Q: What does HSE06 give for the (110) RhNi$_4$ surface [I4/m] (11.9 Å thick film) (remark: doubtful)?
A: The WF is 4.13 eV.

Task: estimate the LDA result for a sheet of HfTe2 [R-3m] (3 layers) (remark: doubtful).
Answer: WF 5.01 eV

Q: What does PBEsol give for a (100) film of BaAgCuSb2 (about 7 Å thick (on the ordered crystal's own axes), with Au for the outermost Cu)?
A: The WF is 4.01 eV.

Task: estimate the HSE03 result for the (110) surface of TiPd3Zn2 [P4/mmm] (8.1 Å film).
Answer: WF 4.20 eV

Task: estimate the optB88-vdW result for the (100) Cu$_2$Zn$_3$ surface [Fdd2] (8.7 Å thick film).
Answer: WF 4.47 eV

Q: What does r²SCAN give for the (100) surface of CrAs2 [C2/m] (7.6 Å film) (remark: doubtful)?
A: The WF is 4.68 eV.

Q: What does PBEsol give for the (11-20) Y$_4$C$_2$Te surface [R-3m] (3.7 Å thick film)?
A: The WF is 2.39 eV.

Task: estimate the PBEsol result for the (10-10) MgZrSb$_2$ surface [P-3m1] (14.1 Å thick film).
Answer: WF 4.77 eV